crystal	symmetry	case	method	remark	result
H/W(110) at a coverage of 14.2 atoms/nm²	-	recoil ejection of WH from the surface, WH kicked as a unit along the outward surface normal, shared ligands included, bound by 10 W-W, 2 W-H and 2 H-W bonds, W 1.10 Å below the topmost atom, 0.85 nm² supercell, T = 0 K, one 11.74 eV recoil trajectory	r2SCAN molecular dynamics	-	rise in potential energy 16.19 fs into the simulation 1.32 eV; rise in potential energy 31.59 fs into the simulation 3.02 eV; rise in potential energy 48.69 fs into the simulation 4.60 eV; rise in potential energy 70.22 fs into the simulation 6.54 eV; rise in potential energy 94.42 fs into the simulation 8.21 eV; rise in potential energy 125.22 fs into the simulation 9.28 eV
NO adsorbed on the Rh(100) surface	-	-	rev-vdW-DF2	this method missed its lab check on binding energies	harmonic-oscillator adsorption free energy at 10 Pa, 200 °C -1.53 eV; harmonic-oscillator adsorption free energy at 10 Pa, 300 °C -1.29 eV; harmonic-oscillator adsorption free energy at 10 Pa, 400 °C -1.04 eV
Ni on the Al site at the Σ3 (111)[1-10] symmetric tilt grain boundary of CsCl-type RuAl	-	3.24 solutes per nm² of boundary	PBEsol + Landauer transport	the same calculation in r2SCAN missed its lab check on pure metals' clean boundaries; may not be converged; its magnetic state is unsure	spin-up resistance-area product 3.74 fΩ m²; spin-down channel area-specific resistance 3.74 fΩ m²
amorphous In-Ga oxide (In:Ga = 2:1)	-	In atom (bonded to 5 O; 3.60 Å from the defect) at interstitial H (charge -1; as a hydroxyl; nearest metals In at 2.8 Å, In at 2.8 Å, In at 3.0 Å, In at 3.0 Å and In at 3.2 Å)	LAK on r2SCAN geometries	such values missed their lab check, which had only other elements; a learned potential made the glass; metals trap two of the electrons, and in HSE06 such forms are almost never as stable as charge +1; includes a lasting rearrangement of the glass	¹¹⁵In nuclear quadrupole coupling constant (C_Q) 143 MHz
2H-AlN	-	boron–scandium complex (BAl–ScAl), charge -1, spin 1/2, about C1 symmetry, nucleus: N with 4 Al at 1.88 to 1.93 Å, 3.54 Å from the atom with the most spin	hybrid DFT (HSE06)	-	¹⁴N principal hyperfine coupling constant (smallest in magnitude) 32.1 MHz; ¹⁴N HFC principal value Aii (second largest in magnitude) 32.3 MHz; largest-magnitude principal component of the nitrogen-14 hyperfine interaction 36.8 MHz; core-polarization correction to the ¹⁴N Fermi-contact hyperfine coupling -0.77 MHz
gas-phase protolysis TaH3Cp2 + PH3 → TaH2(PH2)Cp2 + H2	-	-	PW6B95-D3(BJ)//ωB97X-D3(BJ)	the same calculation in ωB97M-V missed its lab check on transition metals' reaction enthalpies	enthalpy change from reactants to products at 298 K -24.7 kJ/mol
monoclinic ZrO2	P21/c	vanadium (V, which isn't a vacancy) on Zr's site, in its lowest form at each charge	DD-r2SCAN	the supercell may bias an open shell's anisotropy; not checked against measurements	dE_f/dε for biaxial strain in the (001) plane, tension positive, q = 0 150 meV/%; strain derivative of the defect formation energy under uniaxial tension along [100], charge state 0 38 meV/%
•N≡Al2Ga dangling bond with an added F, near the interface of SiO2 on polar-face Al0.25Ga0.75N	-	in the Al0.25Ga0.75N, 1.0 Å away from interface 2 with SiO2, nitrogen face (000-1)	DFT (r2SCAN)	one site in one model; the site was built around H, so may be tight; a lower structure may be missing; the passivant doesn't stay bonded at the defect; the defect moves or rebonds away from this site; not checked against measurements	E_pass (vs. F2 molecules, EF at Al0.25Ga0.75N midgap, exothermic if negative) -1.28 eV; ΔE_pass for HF → 1/2 H2 passivation (exothermic < 0), EF at midgap of Al0.25Ga0.75N 1.54 eV
bare β-Ga2O3(010)	-	surface O atom (bonded to 2 Ga, and to Al of the adsorbate; level with the adsorbate-free surface's top heavy atom) beside reacted AlCl3 (split into AlCl2 (on Ga and O) and Cl (on Ga)), coverage 0.73 per nm²	r2SCAN+rVV10	the surface is metastable, as it has a lower form; other products may be lower	shortest O–Ga bond 1.90 Å; longest O–Ga bond length 1.93 Å; bond length between surface O and adsorbate Al 1.75 Å
the aqueous cleavage of the Si-Sb bond of SiF3-SbH2 (a cluster model of antimony-doped silicon) by OH⁻	-	3 further explicit waters, etchant at 1 mol/L, associative path	ωB97M-V/SMD//B3LYP-D4	this method missed its lab check	contribution of the gas-phase electronic energy to Δ‡G at T = 25 °C 21.2 kJ/mol; implicit solvation term in ΔG‡ (25 °C) 36.8 kJ/mol; ZPE part of the Gibbs barrier (25 °C) -17.1 kJ/mol; thermal enthalpy contribution to the Gibbs free energy of activation at 25 °C -0.7 kJ/mol; entropic barrier −TΔS‡ at 25 °C -1.3 kJ/mol
aqueous cleavage of the Al-O bond of [AlF2(H2O)3-OH2]⁺ by water	-	solvent exchange reaction in pure water, 3 more waters included explicitly	ωB97M-V/C-PCM//B3LYP-D4	this method missed its lab check; ωB97M-V's barriers on metals are below measured ones	ΔG‡ at 25 °C (maximum rise in G from the reactants or any prior minimum) 45.9 kJ/mol; base-10 logarithm of the per-bond Eyring rate (s⁻¹) in neat water at 25 °C 4.8
Ge dangling bond (backed by two Ge and one O) with added O near the interface of GeO2 on Ge(001)	-	at a depth of 0.8 Å in the Ge from interface 1	hybrid DFT (HSE06)	one site in one model; a metastable level; a lower structure may be missing; the passivant also bonds to other atoms; includes a wider rearrangement of the stack; this method missed its lab check	+1/0 trap level above the germanium valence band edge 0.30 eV
Mo(CH2CHCH2)4* → Mo(CH2CHCH2)3(CH2CHCH)* + H* on Mo(110) with 11.4 × 10¹⁴ H atoms/cm² present beforehand	-	in-plane cell area 1.75 nm²	optB88-vdW//rev-vdW-DF2	the same calculation in rev-vdW-DF2 missed its lab check on clean surfaces' barriers; any barrier to entering the layer is left out	transition-state energy referenced to the vapour-phase reactant -0.96 eV
Zn4SeS3	P-43m	interstitial palladium (Pd(i)), alloy with an ordered atomic arrangement	r2SCAN with HSE06 band edges	a lower state may be missing; such peaks were too low in GaN	emission peak energy for radiative electron capture in charge state +1 1.40 eV
TiN(111), with a full layer of O in the places of the next N, and H on one O in three	-	C atom (in C2H5Zn; bonded to 2 H, C and Zn) of the adsorbed product of the step O-H* + ZnEt2 → O-ZnEt* + C2H6, coverage 1.08 per nm²	r2SCAN ΔSCF on r2SCAN+rVV10 geometries	its lab check passed, but had no case like this; an idealized termination; the product may have lower forms; the hole is probably overscreened in this small cell	C 1s BE (vs. EF, one-point calibration to experiment) 284.60 eV
amorphous HfO2 between TiN(111) electrodes with 5.2 more O per nm²	-	Hf atom (bonded to 6 O at 2.08 to 2.22 Å; 2.9 Å into the amorphous HfO2 from the electrode's outer plane) in a stack	DFT (r2SCAN)	one small model of the interface; the stack has a lower, rebuilt form	ground-state Bader charge of Hf 2.58 e; on-site electron population difference, core-hole state minus ground state, in bands within ~1 eV of EF 0.72
elementary step Al(CH3CH(CH2)CH3)3(ads) → Al(CH3CH(CH2)CH3)2(ads) + CH3CH(CH2)CH3(ads) on Cl-precovered NiAl(110) (mixed Al–Ni termination, 6.1 Cl nm⁻²)	-	in-plane cell area 1.64 nm²	harmonic transition-state theory on r2SCAN+rVV10//rev-vdW-DF2	the same calculation in rev-vdW-DF2 missed its lab check on clean surfaces' barriers; the saddle has no imaginary mode on a rigid slab; the layer rearranges into a higher form than its reference, and a lower one may exist; the search may have missed a lower arrangement of the layer; the saddle is mainly another motion than the bond's breaking; may be too fast, as any rise to the separated fragments isn't counted	log10 of the probability of reaction per impinging gas molecule at 300 °C, provided the layer does not block it -1.4
NbSi2	P6222	dissolved Ru, rich limits set by the pure elements or spontaneous vacancies, ignoring other compounds	PBEsol on r2SCAN geometries	the same calculation in r2SCAN missed its lab check; this route is in doubt	equilibrium activation energy for diffusion by the Nb vacancy mechanism, relative to its most stable site (Nb-rich limit) 8.65 eV; activation energy for Nb-vacancy-mediated diffusion at equilibrium under Si-rich conditions, referenced to the most stable site 6.68 eV
α-cristobalite SiO2(101) with 4.9 single silanols per nm²	-	etch step (*CH2)SiF2(CH3) + HF(g) + H2O(g) → *CH3 + H2O(g) + SiF3(CH3)(g) (HF breaking the last Si-C back bond, with H2O as the proton's relay), 1.63 nm² cell	transition-state theory on r2SCAN+rVV10	this method missed its lab check on barriers	lg(k/s⁻¹) at 25 °C, reactant already adsorbed -18.4; lg(k/s⁻¹) at 250 °C, reactant already adsorbed -5.4; lg(k/s⁻¹) at 600 °C, reactant already adsorbed 1.5
hydroxylated α-Al2O3(0001), with 15.3 bridging OH per nm²	-	band of the torsion of OH bonded to Mo (mixed with the bend of OH bonded to two Al; antisymmetric Al-O stretch of OH bonded to two Al; one mode per cell) at the reacting site after the step O-MoF5* + H2O → O-MoF4(OH)* + HF (earlier: MoF6 binds at O-H and loses F as HF), 1.4 nm² cell	r2SCAN+rVV10	the product may have lower forms; less sure, as it couples to atoms that were held	relative contribution of the named vibration to the band 44 %
[Cr(C6H4O2)(H2O)4]⁺(aq) + C6H4O2²⁻(aq) ⇌ [Cr(C6H4O2)2(H2O)2]⁻(aq) + 2 H2O	-	ligand, in any protonation state: catecholate	ωB97M-V/C-PCM//B3LYP-D4 with no outer waters	the same calculation in ωB97M-V/SMD missed its lab check	binding constant expressed as log10 K at 25 °C 40.9
amorphous In-Zn oxide (In:Zn = 2:1)	-	H atom (of a hydroxyl; nearest O at 0.972 and 2.06 Å; its O has In at 2.17 Å (which has 6 O), In at 2.20 Å (6 O)) at interstitial H (charge -1; as a hydroxyl; nearest metals In at 2.4 Å, In at 2.6 Å, Zn at 2.7 Å, Zn at 2.7 Å and In at 2.8 Å)	DFT (r2SCAN)	such values missed their lab check, which had only other elements; a learned potential made the glass; it may ionize in a larger cell; metals trap two of the electrons, and in HSE06 such forms are almost never as stable as charge +1	²H quadrupole coupling constant C_Q 0.279 MHz; asymmetry ηQ of the quadrupole coupling tensor 0.04
amorphous In-Ga-Zn-O (In:Ga:Zn = 2:1:3)	-	O atom (bonded to 2 In, 1 Ga and 1 Zn at 1.90 to 2.20 Å), defect-free quenched configuration #5	LAK on r2SCAN geometries	such values missed their lab check; a learned potential made the glass	electric quadrupole coupling constant C_Q of the O-17 nucleus 2.57 MHz
gaseous P(CF3)	-	name: (trifluoromethyl)phosphorus	G0W0@ωB97X-D3(BJ)//ωB97X-D3(BJ)	not checked against measurements	ionisation energy of occupied level 1, counted from the highest, degenerate levels grouped 10.7 eV; ionisation energy of occupied level 2, counted from the highest, degenerate levels grouped 12.2 eV; ionisation energy of occupied level 3, counted from the highest, degenerate levels grouped 12.8 eV; ionisation energy of occupied level 4, counted from the highest, degenerate levels grouped 15.4 eV; ionisation energy of occupied level 5, counted from the highest, degenerate levels grouped 16.0 eV; ionisation energy of occupied level 6, counted from the highest, degenerate levels grouped 16.6 eV